1. Tl2PdF3Br [Amm2, #38]: MS0 (remark: doubtful) reciprocal of the direction-averaged inverse hole effective mass 2.175 m_e
2. TiCl2 [Fmm2, #42], (010) biaxial strain, ε = -0.5%: LDA (remark: doubtful) reciprocal of the direction-averaged inverse hole effective mass 0.859 m_e
3. NbMnPd6 [P4/mmm, #123], under 10 GPa pressure: PBEsol a 3.833 angstrom, cell parameter along the c axis 7.648 angstrom, ρ 11.62 g/cm³, mean nearest-neighbor separation 2.703 angstrom, mean distance d_avg of the 12 nearest atoms from the Nb site 2.704 angstrom
4. Rh6CuNiAl4 [I4/mmm, #139], (001) biaxial strain, ε = +1.2%: PBEsol perpendicular strain ε⊥ along the (001) normal -1.225 %
5. L12 PtNi3 [Pm-3m, #221], +2.4% shear deformation between [110] and [001]: r²SCAN optical reflectivity at a wavelength of 589 nm 69.28 %, RI at 589 nm 2.505, extinction coefficient at 589 nm 4.509, RI at 193 nm 1.335, extinction coefficient at 193 nm 1.659
6. BeZrIrAl [P-43m, #215]: LAK cell volume per atom 15 Å³/atom
7. Fe5Pt4Mn [Pmmm, #47]: PBEsol (remark: doubtful) D(E) averaged from about 0.2 eV below to about 0.2 eV above EF 1.175 states/eV per atom
8. SiP2O6F2 [P-3], +1.5% biaxial strain in the (0001) plane, other dimensions held: r²SCAN+D3(BJ) (remark: doubtful) reciprocal of the direction-averaged inverse hole effective mass 2.599 m_e
9. Co2Sn3Pb [Pn-3m, #224]: PET-OMat-S (machine-learned potential) ΔEf 0.1 eV per atom
10. wolframite-type NiMoO4, parallel spin alignment: LDA cell volume per atom 10 Å³/atom
11. Sm2NiZnO6 [C2/m, #12]: PBEsol ΔEf -2.1 eV per atom
12. W2HfS5Te [P3m1, #156]: vdW-DF2 calculated band gap 0.0 eV
13. K3MoTe4 [I-43m, #217]: vdW-DF-cx D(E) averaged from about 0.2 eV below to about 0.2 eV above EF 0.532 states/eV per atom, degree of spin polarisation around EF 65.51 %, highest spin magnetic moment among all atomic sites 0.729 μ_B
14. Co4NiCu3 [R-3m, #166]: PBEsol cell volume per atom 11 Å³/atom
15. CoPtNi [P3m1], +1.5% biaxial strain in the (11-20) plane: PBEsol total magnetic moment per atom 0.9 μ_B/atom
16. Mn2In3 [P4/m, #83]: PBEsol (remark: not the ground state) K0 72 GPa